First-principles data

LDA (VWN) gives Al$_{2}$NiRu [P4/mmm, tetragonal] an electronic DOS in a window of about ±0.2 eV centered on the Fermi energy of 0.342 states/eV per atom and a mean Fermi velocity ⟨v$_{F}$⟩ of 5.405 10⁵ m/s.
GFN1-xTB (tight binding) predicts that Al$_{2}$Ga$_{2}$NAs$_{3}$ [Cm, monoclinic] has a mean atomic volume of 19.5 Å3/atom.
EAM (force field) gives AlCuNi [P3m1, trigonal] (remark: doubtful: it relaxed to a cell whose proportions differ from the given one's by over 8%) an isotropic shear modulus μ (Hill approximation) of 24.65 GPa, a polycrystalline Young's modulus (Hill) of 65.87 GPa, a second-order elastic constant C$_{11}$ of 109.5 GPa, a second-order elastic constant C$_{12}$ of 48.84 GPa, a second-order elastic constant C$_{13}$ of 38.97 GPa and a second-order elastic constant C$_{33}$ of 131.0 GPa.
WC predicts that GaAgK$_{2}$F$_{6}$ [Fm-3m, cubic] has a computed E$_{g}$ of 2.03 eV.
r²SCAN predicts that the (110) surface of EuSrO2 [P4/mmm] (5.1 Å film) has a work function φ of 2.10 eV.
PBE+D3(BJ) gives a nanosheet of In$_{2}$SeS [P3m1, trigonal] (4L) a mean NN distance of 2.593 angstrom, a distance between the outermost atomic planes of 29.80 angstrom and a mean interlayer spacing ⟨d⟩ of 8.177 angstrom.
PBEsol gives a neutral O interstitial in Mg2SSe [R3m] (32-atom cell, from the pure elements) an E$_{f}$ of -0.82 eV.
PBE predicts that the PtF$_{4}$(010) surface [Fdd2, orthorhombic] (9.6 Å slab) has a mean NN distance of 1.902 angstrom, an extent of the slab's atomic coordinates along the surface normal of 10.09 angstrom and a separation of the closest pair of atoms of 1.860 angstrom.
PBEsol predicts that NbWAl6 [Cmmm] has a lattice parameter a of 5.382 angstrom, a lattice parameter b of 8.425 angstrom and a c-axis lattice parameter of 5.386 angstrom.
PBE gives a substitutional In impurity at the Ge site (9-fold site) in Ta$_{5}$Ge$_{3}$ [Fmmm, orthorhombic] (1/12 substitution) a lattice parameter a of 9.480 angstrom, a lattice parameter b of 9.473 angstrom, a c-axis lattice parameter of 12.15 angstrom, a mean distance between the dopant and its 9 nearest neighbours of 2.757 angstrom and a per-atom volume change ΔV/V$_{0}$ of 1.451 %.
PBE gives GaLaBaO$_{4}$ [I4mm, tetragonal] a lattice parameter a of 3.971 angstrom and a c-axis lattice parameter of 13.00 angstrom.
PBEsol predicts that the (001) surface of lautite (CuAsS) [Pnma] (10.7 Å film) has a γ$_{surf}$ of 1.07 J m⁻².
PBEsol predicts that a (110) slab of AlIr (~11 Å thick, outermost Al replaced by Zr) has an electronic DOS in a window of about ±0.2 eV centered on the Fermi energy of 0.485 states/eV per atom.
LDA predicts that TaTi$_{4}$SiGe$_{6}$ [P2, monoclinic] has an electronic DOS in a window of about ±0.4 eV centered on the Fermi energy of 0.505 states/eV per atom.
r²SCAN predicts that the InLi(110) surface [Pm-3m, cubic] (9.4 Å slab) has a γ$_{surf}$ of 0.44 J m⁻².
PBE gives the AlIn$_{2}$P$_{2}$As(11-20) surface [P3m1, trigonal] (6.2 Å slab) a CBM depth below vacuum of 4.63 eV.